Calculated properties

* isolated Cs⁰–Ta⁰ atom pair, zero of energy at infinitely separated atoms, lowest electronic state obtained: scalar-relativistic r2SCAN (remark: not checked against measurements; lacks spin-orbit coupling, which matters here) interaction energy ΔE_int at 1.2 Å 138.5 eV, interaction energy ΔE_int at 1.3 Å 94.16 eV, interaction energy ΔE_int at 1.4 Å 63.88 eV, interaction energy ΔE_int at 1.5 Å 43.00 eV, interaction energy ΔE_int at 1.6 Å 28.95 eV, interaction energy ΔE_int at 1.8 Å 12.89 eV
* isolated Cr⁰–Pt⁰ atom pair, zero of energy at infinitely separated atoms, lowest electronic state obtained: scalar-relativistic Hartree-Fock (remark: not checked against measurements) interaction energy ΔE_int at 0.3 Å 10348.1 eV, interaction energy ΔE_int at 0.35 Å 6890.0 eV, interaction energy ΔE_int at 0.4 Å 4686.5 eV, interaction energy ΔE_int at 0.45 Å 3283.9 eV, interaction energy ΔE_int at 0.5 Å 2368.5 eV, interaction energy ΔE_int at 0.6 Å 1298.9 eV
* isolated H⁰–Cs⁰ atom pair, zero of energy at infinitely separated atoms, lowest electronic state obtained: scalar-relativistic LDA (remark: not checked against measurements) interaction energy ΔE_int at 0.6 Å 90.12 eV, interaction energy ΔE_int at 0.7 Å 57.34 eV, interaction energy ΔE_int at 0.8 Å 37.09 eV, interaction energy ΔE_int at 0.9 Å 24.43 eV, interaction energy ΔE_int at 1 Å 16.30 eV, interaction energy ΔE_int at 1.1 Å 11.10 eV
* an isolated pair of neutral Zr and Ru atoms, lowest electronic state found, relative to the separate atoms: scalar-relativistic r2SCAN (remark: not checked against measurements) interaction energy ΔE_int at 0.7 Å 858.8 eV, interaction energy ΔE_int at 0.8 Å 514.8 eV, interaction energy ΔE_int at 0.9 Å 303.1 eV